According to DFT (r2SCAN), BaLaAlO$_{4}$ (P2$_{1}$/m, No. 11) has an electron effective mass m* of 1.30 m₀.